Relaxed structures from a DFT study of Co(iPr-amd)2 adsorbed on Si-terminated CoSi2(111) precovered with 4.0 I per nm²

They can include metastable forms and reference structures, such as a clean host or a free molecule. Learned potentials proposed many of the starting structures, and made any amorphous part.

A slab (C16Co49H34I6N4Si96, net moment 1.2 μB), relaxed in rev-vdW-DF2 with the first 72 atoms held:
205
Lattice="13.1029 0 0 -6.5515 11.3475 0 0 0 32.5" pbc="T T F"
Si 4.368 0 6
Si 10.919 0 6
Si 1.092 1.891 6
Si 7.643 1.891 6
Si -2.184 3.783 6
Si 4.368 3.783 6
Si 1.092 5.674 6
Si 7.643 5.674 6
Si -2.184 7.565 6
Si 4.368 7.565 6
Si -5.46 9.456 6
Si 1.092 9.456 6
Co 2.184 0 6.772
Co 8.735 0 6.772
Co -1.092 1.891 6.772
Co 5.46 1.891 6.772
Co 2.184 3.783 6.772
Co 8.735 3.783 6.772
Co -1.092 5.674 6.772
Co 5.459 5.674 6.772
Co -4.368 7.565 6.772
Co 2.184 7.565 6.772
Co -1.092 9.456 6.772
Co 5.459 9.456 6.772
Si 0 0 7.544
Si 6.551 0 7.544
Si 3.276 1.891 7.544
Si 9.827 1.891 7.544
Si 0 3.783 7.544
Si 6.551 3.783 7.544
Si -3.276 5.674 7.544
Si 3.276 5.674 7.544
Si 0 7.565 7.544
Si 6.551 7.565 7.544
Si -3.276 9.456 7.544
Si 3.276 9.456 7.544
Si 2.184 0 9.088
Si 8.735 0 9.088
Si -1.092 1.891 9.088
Si 5.46 1.891 9.088
Si 2.184 3.783 9.088
Si 8.735 3.783 9.088
Si -1.092 5.674 9.088
Si 5.459 5.674 9.088
Si -4.368 7.565 9.088
Si 2.184 7.565 9.088
Si -1.092 9.456 9.088
Si 5.459 9.456 9.088
Co 0 0 9.861
Co 6.551 0 9.861
Co 3.276 1.891 9.861
Co 9.827 1.891 9.861
Co 0 3.783 9.861
Co 6.551 3.783 9.861
Co -3.276 5.674 9.861
Co 3.276 5.674 9.861
Co 0 7.565 9.861
Co 6.551 7.565 9.861
Co -3.276 9.456 9.861
Co 3.276 9.456 9.861
Si 4.368 0 10.633
Si 10.919 0 10.633
Si 1.092 1.891 10.633
Si 7.643 1.891 10.633
Si -2.184 3.783 10.633
Si 4.368 3.783 10.633
Si 1.092 5.674 10.633
Si 7.643 5.674 10.633
Si -2.184 7.565 10.633
Si 4.368 7.565 10.633
Si -5.46 9.456 10.633
Si 1.092 9.456 10.633
Si 0.006 0.013 12.173
Si 3.28 1.876 12.176
Si 9.833 1.891 12.176
Si 0.016 3.791 12.182
Si 6.546 3.784 12.173
Si -3.266 5.689 12.172
Si 3.285 5.693 12.175
Si 0.012 7.557 12.176
Si 6.549 7.581 12.181
Si -3.296 9.462 12.178
Si 3.261 9.458 12.174
Si -0.009 11.34 12.183
Co 7.643 1.897 12.929
Co -2.182 3.795 12.925
Co 4.356 3.782 12.924
Co 7.649 5.677 12.917
Co -2.173 7.583 12.931
Co 4.374 11.336 12.933
Co 1.109 1.892 12.963
Co 1.115 5.678 12.971
Co 4.365 7.595 12.969
Co 1.083 9.444 12.967
Co 7.623 9.479 12.981
Co -2.193 11.329 12.975
Si 8.727 0.004 13.691
Si -1.091 1.906 13.682
Si 5.458 1.888 13.694
Si 2.189 3.78 13.731
Si 8.738 3.788 13.696
Si -1.082 5.681 13.701
Si 5.463 5.679 13.673
Si -4.368 7.572 13.686
Si -1.09 9.45 13.741
Si 2.182 0 13.764
Si 2.193 7.565 13.757
Si 5.454 9.47 13.762
Si 10.909 0.009 15.201
Si 7.656 1.918 15.216
Si 4.371 3.782 15.198
Si 10.885 3.801 15.214
Si 7.668 5.645 15.2
Si -2.199 7.568 15.208
Si 1.076 1.892 15.251
Si 1.114 5.66 15.264
Si 4.417 7.591 15.257
Si 1.081 9.445 15.253
Si 7.588 9.448 15.275
Si -2.182 11.303 15.266
Co 8.73 0.017 16.01
Co 5.462 1.879 16.017
Co 11.978 1.912 15.992
Co 8.728 3.79 16.033
Co -1.091 5.683 16.023
Co 5.483 5.662 15.977
Co 8.721 7.556 15.992
Co 2.172 3.746 16.09
Co 2.248 7.549 16.124
Co -1.06 9.435 16.117
Co -4.376 11.33 16.138
Co 5.442 9.49 16.193
Si 6.596 0.058 16.628
Si 13.03 0.098 16.647
Si 3.348 1.882 16.568
Si -0.084 3.78 16.624
Si 6.499 3.78 16.629
Si 3.372 5.65 16.603
Si -0.007 7.504 16.617
Si -3.313 9.39 16.615
Si 3.227 9.543 16.601
Si 9.842 1.866 16.654
Si -3.249 5.725 16.656
Si 6.602 7.463 16.677
I 2.46 4.138 18.718
I 1.803 7.916 18.722
I -1.694 9.46 18.732
I 1.639 0.287 18.768
I 8.91 3.73 18.777
I 5.577 8.808 18.788
H 10.008 0.602 19.532
H 6.224 1.905 19.492
H 8.223 6.848 19.549
H -1.573 5.724 19.762
H 4.767 2.658 20.168
H 8.399 0.604 20.282
H 4.992 0.9 20.291
C 5.514 1.869 20.333
C 9.433 0.244 20.4
H -0.075 4.999 20.373
H 2.869 10.492 20.367
H 5.167 5.471 20.48
C 8.612 7.217 20.509
H -4.503 8.317 20.477
H -0.497 1.89 20.641
C -0.863 5.73 20.603
H -0.394 6.725 20.645
H -3.447 6.887 20.591
C 5.272 5.03 21.486
H 6.733 7.047 21.503
C -0.569 2.442 21.593
H 0.159 3.256 21.563
H 4.521 4.242 21.588
H 11.108 0.402 21.714
C 10.054 0.734 21.71
H 6.965 1.19 21.729
C 6.245 2.02 21.67
N 7.065 3.224 21.743
C 6.663 4.499 21.673
N 7.765 5.254 21.743
C 7.771 6.709 21.68
N 10.039 2.187 21.801
C 11.134 2.952 21.778
Co 8.896 3.718 21.78
N -2.383 4.221 21.877
C -1.569 5.428 21.927
H -2.292 6.241 22.096
H 5.05 5.819 22.22
H -0.287 1.75 22.402
C 9.379 0.121 22.942
H 4.843 0.871 22.864
C 5.312 1.867 22.88
H 4.506 2.615 22.883
H 2.84 10.37 22.881
H 8.334 0.451 23.023
H 0.202 4.729 23.037
C 8.226 7.297 23.021
H 8.226 8.397 22.981
C -0.616 5.457 23.131
H -0.164 6.456 23.221
H -3.86 6.959 23.27
H 5.878 1.971 23.817
H 7.559 6.975 23.834
H 9.899 0.428 23.861
H -1.164 5.239 24.059

A slab (C16Co49H34I6N4Si96, net moment 1.2 μB), relaxed in rev-vdW-DF2 with the first 72 atoms held:
205
Lattice="13.1029 0 0 -6.5515 11.3475 0 0 0 32.5" pbc="T T F"
Si 4.368 0 6
Si 10.919 0 6
Si 1.092 1.891 6
Si 7.643 1.891 6
Si -2.184 3.783 6
Si 4.368 3.783 6
Si 1.092 5.674 6
Si 7.643 5.674 6
Si -2.184 7.565 6
Si 4.368 7.565 6
Si -5.46 9.456 6
Si 1.092 9.456 6
Co 2.184 0 6.772
Co 8.735 0 6.772
Co -1.092 1.891 6.772
Co 5.46 1.891 6.772
Co 2.184 3.783 6.772
Co 8.735 3.783 6.772
Co -1.092 5.674 6.772
Co 5.459 5.674 6.772
Co -4.368 7.565 6.772
Co 2.184 7.565 6.772
Co -1.092 9.456 6.772
Co 5.459 9.456 6.772
Si 0 0 7.544
Si 6.551 0 7.544
Si 3.276 1.891 7.544
Si 9.827 1.891 7.544
Si 0 3.783 7.544
Si 6.551 3.783 7.544
Si -3.276 5.674 7.544
Si 3.276 5.674 7.544
Si 0 7.565 7.544
Si 6.551 7.565 7.544
Si -3.276 9.456 7.544
Si 3.276 9.456 7.544
Si 2.184 0 9.088
Si 8.735 0 9.088
Si -1.092 1.891 9.088
Si 5.46 1.891 9.088
Si 2.184 3.783 9.088
Si 8.735 3.783 9.088
Si -1.092 5.674 9.088
Si 5.459 5.674 9.088
Si -4.368 7.565 9.088
Si 2.184 7.565 9.088
Si -1.092 9.456 9.088
Si 5.459 9.456 9.088
Co 0 0 9.861
Co 6.551 0 9.861
Co 3.276 1.891 9.861
Co 9.827 1.891 9.861
Co 0 3.783 9.861
Co 6.551 3.783 9.861
Co -3.276 5.674 9.861
Co 3.276 5.674 9.861
Co 0 7.565 9.861
Co 6.551 7.565 9.861
Co -3.276 9.456 9.861
Co 3.276 9.456 9.861
Si 4.368 0 10.633
Si 10.919 0 10.633
Si 1.092 1.891 10.633
Si 7.643 1.891 10.633
Si -2.184 3.783 10.633
Si 4.368 3.783 10.633
Si 1.092 5.674 10.633
Si 7.643 5.674 10.633
Si -2.184 7.565 10.633
Si 4.368 7.565 10.633
Si -5.46 9.456 10.633
Si 1.092 9.456 10.633
Si 6.56 0.002 12.175
Si 3.265 1.887 12.175
Si 9.828 1.909 12.179
Si 0.006 3.795 12.176
Si 6.561 3.788 12.18
Si -3.267 5.673 12.175
Si 3.269 5.662 12.176
Si -0.009 7.578 12.181
Si 6.543 7.563 12.174
Si -3.268 9.453 12.179
Si 3.281 9.473 12.175
Si 6.553 11.332 12.178
Co 4.375 0.008 12.932
Co 1.076 1.885 12.932
Co 4.372 3.768 12.933
Co 7.655 5.69 12.942
Co 4.351 7.562 12.924
Co -5.449 9.436 12.945
Co 10.922 0.024 12.951
Co 7.642 1.892 12.957
Co -2.166 3.793 12.964
Co 1.087 5.693 12.955
Co -2.195 7.559 12.976
Co 1.105 9.465 12.955
Si 8.747 0.014 13.727
Si -1.09 1.899 13.735
Si 5.461 1.886 13.728
Si 2.181 3.778 13.687
Si 8.738 3.792 13.702
Si -1.081 5.686 13.744
Si 5.454 5.667 13.686
Si 2.182 7.572 13.724
Si -1.091 9.464 13.7
Si 5.457 9.453 13.681
Si -4.371 11.339 13.693
Si 8.735 7.559 13.758
Si 4.33 0.022 15.215
Si 10.954 0.01 15.238
Si 1.072 1.852 15.214
Si 7.608 1.897 15.248
Si 4.38 3.731 15.221
Si -2.163 3.798 15.245
Si 1.124 5.679 15.243
Si 7.604 5.702 15.227
Si 4.341 7.528 15.2
Si 7.658 9.402 15.237
Si 1.112 9.469 15.234
Si -2.229 7.564 15.273
Co 2.192 3.756 15.992
Co 8.717 3.796 16.02
Co 5.433 5.657 15.999
Co 5.465 9.435 15.981
Co -1.104 9.464 16.017
Co -4.388 11.328 16.01
Co 8.772 0.014 16.074
Co -1.099 1.906 16.114
Co 5.467 1.87 16.098
Co -1.054 5.683 16.103
Co 2.181 7.58 16.095
Co 8.736 7.544 16.168
Si 9.794 1.966 16.56
Si 0.086 3.78 16.577
Si 9.803 5.617 16.63
Si -0.026 7.635 16.564
Si 3.358 9.457 16.561
Si -0.027 11.299 16.602
Si 3.201 1.875 16.683
Si 6.564 3.838 16.653
Si 3.312 5.586 16.668
Si 6.439 7.549 16.679
Si -3.246 9.524 16.663
Si 6.588 11.261 16.671
I 2.257 7.123 18.729
I 1.755 11.209 18.7
I 12.15 1.412 18.759
I 4.987 1.986 18.787
I -1.571 5.538 18.752
I 8.1 7.627 18.786
H 2.205 0.574 19.522
H 8.233 2.889 19.745
H -1.431 9.655 19.846
H 5.393 5.314 20.065
C 2.152 0.05 20.486
H -5.289 10.75 20.468
H -0.061 8.825 20.612
H -3.511 10.757 20.563
C 8.289 3.401 20.717
H 1.657 3.939 20.734
H 9.206 4.01 20.724
C -1.122 9.093 20.741
H 7.427 4.079 20.786
H 4.007 6.095 20.85
H -1.701 8.156 20.773
C 5.049 5.783 21
H 5.649 6.691 21.17
H 1.232 1.725 21.441
C 2.073 1.037 21.651
H 9.17 1.719 21.679
C 2.128 4.062 21.724
Co 5.193 1.706 21.808
N 3.289 1.83 21.763
C 3.326 3.163 21.829
H 2.4 5.114 21.837
H 1.526 9.714 21.82
N 7.098 1.585 21.874
C 8.311 2.39 21.866
N 4.619 3.506 21.927
H 2.603 11.124 21.886
N -0.789 11.248 21.921
C 7.051 0.254 22.011
C -1.361 9.911 22.015
H -2.445 10.08 22.085
C 5.189 4.822 22.184
H 6.264 4.635 22.315
C 1.671 10.699 22.279
H 1.373 3.81 22.485
H -5.698 11.094 22.915
C 1.779 0.337 22.985
C 8.536 3.054 23.23
H 9.456 3.658 23.22
H 0.068 8.788 23.262
C -0.97 9.145 23.287
H -3.948 11.009 23.258
H -1.62 8.263 23.396
H 1.798 10.556 23.364
H 7.694 3.71 23.491
C 4.697 5.433 23.504
H 3.636 5.717 23.462
H 5.276 6.34 23.735
H 1.667 1.073 23.795
H 8.627 2.295 24.022
H -1.1 9.779 24.177
H 4.828 4.718 24.329

A slab (C16Co49H34I6N4Si96, net moment 1.2 μB), relaxed in rev-vdW-DF2 with the first 72 atoms held:
205
Lattice="13.1029 0 0 -6.5515 11.3475 0 0 0 32.5" pbc="T T F"
Si 4.368 0 6
Si 10.919 0 6
Si 1.092 1.891 6
Si 7.643 1.891 6
Si -2.184 3.783 6
Si 4.368 3.783 6
Si 1.092 5.674 6
Si 7.643 5.674 6
Si -2.184 7.565 6
Si 4.368 7.565 6
Si -5.46 9.456 6
Si 1.092 9.456 6
Co 2.184 0 6.772
Co 8.735 0 6.772
Co -1.092 1.891 6.772
Co 5.46 1.891 6.772
Co 2.184 3.783 6.772
Co 8.735 3.783 6.772
Co -1.092 5.674 6.772
Co 5.459 5.674 6.772
Co -4.368 7.565 6.772
Co 2.184 7.565 6.772
Co -1.092 9.456 6.772
Co 5.459 9.456 6.772
Si 0 0 7.544
Si 6.551 0 7.544
Si 3.276 1.891 7.544
Si 9.827 1.891 7.544
Si 0 3.783 7.544
Si 6.551 3.783 7.544
Si -3.276 5.674 7.544
Si 3.276 5.674 7.544
Si 0 7.565 7.544
Si 6.551 7.565 7.544
Si -3.276 9.456 7.544
Si 3.276 9.456 7.544
Si 2.184 0 9.088
Si 8.735 0 9.088
Si -1.092 1.891 9.088
Si 5.46 1.891 9.088
Si 2.184 3.783 9.088
Si 8.735 3.783 9.088
Si -1.092 5.674 9.088
Si 5.459 5.674 9.088
Si -4.368 7.565 9.088
Si 2.184 7.565 9.088
Si -1.092 9.456 9.088
Si 5.459 9.456 9.088
Co 0 0 9.861
Co 6.551 0 9.861
Co 3.276 1.891 9.861
Co 9.827 1.891 9.861
Co 0 3.783 9.861
Co 6.551 3.783 9.861
Co -3.276 5.674 9.861
Co 3.276 5.674 9.861
Co 0 7.565 9.861
Co 6.551 7.565 9.861
Co -3.276 9.456 9.861
Co 3.276 9.456 9.861
Si 4.368 0 10.633
Si 10.919 0 10.633
Si 1.092 1.891 10.633
Si 7.643 1.891 10.633
Si -2.184 3.783 10.633
Si 4.368 3.783 10.633
Si 1.092 5.674 10.633
Si 7.643 5.674 10.633
Si -2.184 7.565 10.633
Si 4.368 7.565 10.633
Si -5.46 9.456 10.633
Si 1.092 9.456 10.633
Si 3.266 1.889 12.175
Si 9.827 1.909 12.179
Si 0.006 3.797 12.175
Si 6.559 3.786 12.179
Si -3.266 5.675 12.175
Si 3.268 5.663 12.178
Si -0.008 7.579 12.181
Si 6.546 7.564 12.173
Si -3.264 9.453 12.18
Si 3.282 9.474 12.175
Si 0.01 11.346 12.174
Si 6.554 11.336 12.178
Co 4.378 0.009 12.929
Co 1.077 1.889 12.935
Co 4.372 3.769 12.936
Co 7.654 5.691 12.939
Co 4.355 7.562 12.921
Co -5.446 9.438 12.942
Co 10.921 0.025 12.951
Co 7.64 1.888 12.957
Co -2.164 3.796 12.963
Co 1.085 5.693 12.96
Co -2.19 7.559 12.98
Co 1.108 9.463 12.959
Si 8.747 0.011 13.733
Si -1.091 1.901 13.736
Si 5.459 1.887 13.729
Si 2.181 3.78 13.693
Si 8.736 3.79 13.691
Si 5.455 5.666 13.686
Si 2.186 7.571 13.723
Si -1.087 9.467 13.705
Si 5.461 9.457 13.676
Si -4.367 11.342 13.688
Si -1.083 5.689 13.752
Si -4.365 7.561 13.755
Si 4.336 0.018 15.214
Si 10.957 0.012 15.239
Si 1.067 1.858 15.216
Si 7.605 1.885 15.246
Si 4.374 3.739 15.226
Si -2.165 3.804 15.244
Si 1.105 5.692 15.249
Si 7.609 5.702 15.222
Si 4.353 7.539 15.194
Si 7.668 9.407 15.232
Si 1.109 9.461 15.243
Si -2.231 7.569 15.276
Co 2.18 3.766 16.001
Co 8.711 3.79 15.999
Co 5.442 5.663 16.004
Co 5.478 9.443 15.977
Co -1.098 9.463 16.02
Co -4.383 11.335 15.999
Co 5.462 1.872 16.099
Co 11.997 1.912 16.119
Co -1.068 5.692 16.125
Co 2.214 7.569 16.083
Co 2.225 11.346 16.085
Co 8.735 7.548 16.162
Si 9.787 1.966 16.555
Si 0.076 3.786 16.583
Si 6.566 3.832 16.64
Si 3.317 5.598 16.626
Si 9.786 5.611 16.624
Si -0.018 7.632 16.609
Si 3.375 9.453 16.561
Si -0.026 11.301 16.617
Si 3.196 1.88 16.677
Si 6.445 7.556 16.677
Si -3.24 9.531 16.667
Si -6.506 11.268 16.665
I 8.319 0.085 18.714
I 1.746 7.453 18.721
I 12.191 1.408 18.755
I 4.921 1.962 18.779
I -1.67 5.488 18.759
I 8.11 7.657 18.78
H 2.156 0.5 19.547
H 5.407 5.092 19.648
H 8.204 3.113 19.822
H 3.778 5.713 19.938
H -1.395 9.804 20
H 1.423 3.655 20.317
C 4.796 5.678 20.349
H 5.191 6.707 20.367
C 2.105 0.014 20.532
H -5.309 10.677 20.523
H 7.248 4.331 20.692
H -3.534 10.762 20.651
C 8.141 3.696 20.753
H 9.024 4.353 20.801
H 0.015 9.092 20.808
C -1.061 9.291 20.916
H -1.579 8.32 20.974
H 2.073 5.096 21.119
C 1.851 4.036 21.26
H 1.079 1.666 21.414
C 3.081 3.248 21.611
C 1.96 1.043 21.654
N 3.121 1.918 21.739
Co 5.022 1.917 21.834
N 4.337 3.687 21.768
C 4.816 5.064 21.751
H 9.069 0.177 21.907
N 6.932 1.901 21.925
H 9.003 2.15 21.943
N 5.688 0.152 22.031
C 8.094 2.777 21.975
H 1.079 3.939 22.039
H 1.504 10.072 22.007
C 6.956 0.576 22.105
H 5.871 4.995 22.058
C -1.362 10.136 22.16
H -2.455 10.246 22.215
C 1.627 11.093 22.382
H 3.088 6.185 22.542
C 4.13 5.951 22.8
H 4.672 6.906 22.884
C 1.701 0.386 23.016
H -5.734 11.079 22.967
C 8.122 3.557 23.295
H 8.997 4.223 23.333
H -3.987 11.128 23.329
H 7.215 4.168 23.406
H 0.116 9.15 23.466
C -0.944 9.438 23.462
H 1.816 11.041 23.466
H -1.536 8.519 23.592
H 1.531 1.15 23.789
H 4.139 5.46 23.784
H 8.169 2.869 24.153
H -1.13 10.091 24.328

A slab (C16Co49H34I6N4Si96, net moment 1.3 μB), relaxed in rev-vdW-DF2 with the first 72 atoms held:
205
Lattice="13.1029 0 0 -6.5515 11.3475 0 0 0 32.5" pbc="T T F"
Si 4.368 0 6
Si 10.919 0 6
Si 1.092 1.891 6
Si 7.643 1.891 6
Si -2.184 3.783 6
Si 4.368 3.783 6
Si 1.092 5.674 6
Si 7.643 5.674 6
Si -2.184 7.565 6
Si 4.368 7.565 6
Si -5.46 9.456 6
Si 1.092 9.456 6
Co 2.184 0 6.772
Co 8.735 0 6.772
Co -1.092 1.891 6.772
Co 5.46 1.891 6.772
Co 2.184 3.783 6.772
Co 8.735 3.783 6.772
Co -1.092 5.674 6.772
Co 5.459 5.674 6.772
Co -4.368 7.565 6.772
Co 2.184 7.565 6.772
Co -1.092 9.456 6.772
Co 5.459 9.456 6.772
Si 0 0 7.544
Si 6.551 0 7.544
Si 3.276 1.891 7.544
Si 9.827 1.891 7.544
Si 0 3.783 7.544
Si 6.551 3.783 7.544
Si -3.276 5.674 7.544
Si 3.276 5.674 7.544
Si 0 7.565 7.544
Si 6.551 7.565 7.544
Si -3.276 9.456 7.544
Si 3.276 9.456 7.544
Si 2.184 0 9.088
Si 8.735 0 9.088
Si -1.092 1.891 9.088
Si 5.46 1.891 9.088
Si 2.184 3.783 9.088
Si 8.735 3.783 9.088
Si -1.092 5.674 9.088
Si 5.459 5.674 9.088
Si -4.368 7.565 9.088
Si 2.184 7.565 9.088
Si -1.092 9.456 9.088
Si 5.459 9.456 9.088
Co 0 0 9.861
Co 6.551 0 9.861
Co 3.276 1.891 9.861
Co 9.827 1.891 9.861
Co 0 3.783 9.861
Co 6.551 3.783 9.861
Co -3.276 5.674 9.861
Co 3.276 5.674 9.861
Co 0 7.565 9.861
Co 6.551 7.565 9.861
Co -3.276 9.456 9.861
Co 3.276 9.456 9.861
Si 4.368 0 10.633
Si 10.919 0 10.633
Si 1.092 1.891 10.633
Si 7.643 1.891 10.633
Si -2.184 3.783 10.633
Si 4.368 3.783 10.633
Si 1.092 5.674 10.633
Si 7.643 5.674 10.633
Si -2.184 7.565 10.633
Si 4.368 7.565 10.633
Si -5.46 9.456 10.633
Si 1.092 9.456 10.633
Si 6.561 0.002 12.174
Si 3.266 1.886 12.173
Si 9.82 1.908 12.181
Si 0.005 3.796 12.174
Si 6.561 3.787 12.179
Si -3.266 5.675 12.175
Si 3.273 5.657 12.177
Si -0.009 7.581 12.181
Si 6.542 7.561 12.172
Si -3.265 9.458 12.181
Si 3.281 9.473 12.175
Si 6.55 11.33 12.177
Co 4.381 0.015 12.94
Co 1.074 1.884 12.925
Co 4.377 3.76 12.942
Co 7.656 5.69 12.939
Co 4.351 7.56 12.922
Co 7.653 9.433 12.942
Co 10.92 0.024 12.951
Co 7.632 1.891 12.972
Co -2.167 3.793 12.962
Co 1.088 5.695 12.951
Co -2.193 7.562 12.978
Co 1.106 9.466 12.956
Si 8.747 0.015 13.73
Si -1.093 1.899 13.731
Si 2.179 3.777 13.676
Si 8.737 3.792 13.698
Si -1.081 5.687 13.74
Si 5.455 5.666 13.681
Si 2.183 7.573 13.723
Si -1.089 9.466 13.703
Si 5.456 9.452 13.681
Si -4.37 11.339 13.681
Si 5.46 1.885 13.755
Si 8.736 7.558 13.755
Si 4.335 0.024 15.225
Si 10.956 0.01 15.241
Si 1.062 1.85 15.201
Si 4.38 3.722 15.232
Si -2.16 3.797 15.242
Si 1.126 5.682 15.237
Si 7.604 5.699 15.223
Si 4.339 7.525 15.198
Si 7.655 9.394 15.232
Si 1.116 9.47 15.236
Si 7.6 1.893 15.267
Si -2.226 7.567 15.274
Co 2.189 3.755 15.973
Co 8.721 3.795 16.01
Co 5.431 5.649 15.99
Co 5.463 9.431 15.981
Co -1.101 9.47 16.021
Co -4.392 11.321 15.987
Co 8.776 0.015 16.076
Co -1.097 1.909 16.114
Co -1.051 5.685 16.099
Co 2.181 7.581 16.096
Co 5.46 1.867 16.169
Co 8.734 7.54 16.166
Si 9.797 1.965 16.563
Si 0.088 3.784 16.568
Si 9.806 5.617 16.621
Si -0.023 7.638 16.564
Si 3.356 9.458 16.563
Si -0.008 11.293 16.627
Si 3.163 1.869 16.666
Si 6.578 3.848 16.652
Si 3.307 5.585 16.665
Si 6.435 7.544 16.672
Si -3.25 9.52 16.653
Si 6.589 11.256 16.665
I -0.801 1.44 18.74
I -1.604 5.532 18.742
I 2.35 7.083 18.721
I 1.784 11.201 18.727
I 4.815 1.948 18.794
I 8.079 7.595 18.784
H -0.906 9.621 19.577
H 4.854 9.135 19.694
H -2.396 8.944 20.276
C -1.329 9.136 20.469
H 6.28 9.832 20.499
H -0.82 8.169 20.594
C 5.216 9.583 20.632
H 9.662 1.973 20.812
H 0.905 5.166 20.809
H 4.656 10.515 20.789
H 6.746 1.966 21.472
H 3.661 5.285 21.457
H 5.494 7.668 21.529
H -1.606 10.996 21.472
C -1.156 10.014 21.707
C 5.023 8.629 21.808
C 9.76 2.115 21.898
C 0.708 5.096 21.888
H -0.261 4.59 22.021
N 3.602 8.399 22.025
Co 1.931 9.303 22.027
N 0.261 10.216 21.982
H 10.714 2.632 22.085
N 1.694 7.411 22.124
C 7.395 0.049 22.199
H 8.954 2.781 22.234
H -0.291 6.951 22.17
C 3.021 7.209 22.183
N 2.171 11.186 22.196
H 1.477 4.456 22.342
H 10.707 0.272 22.363
C 6.684 1.357 22.389
C 3.74 5.902 22.366
C 0.64 6.488 22.534
C 9.761 0.766 22.633
H 5.625 1.201 22.627
H 4.802 6.064 22.581
H -2.951 9.312 22.717
H 6.774 9.299 22.917
C -1.879 9.442 22.931
C 5.699 9.134 23.088
H 7.14 1.933 23.204
H 3.303 5.332 23.196
H -1.462 8.463 23.208
H 5.252 10.084 23.416
H -1.774 10.11 23.799
H 5.582 8.408 23.906
C 0.542 6.403 24.062
C 9.768 0.935 24.158
H -0.333 5.804 24.362
H 8.861 1.448 24.512
H 10.637 1.531 24.475
H 1.439 5.93 24.491
H 0.446 7.407 24.499
H 3.267 11.301 24.651
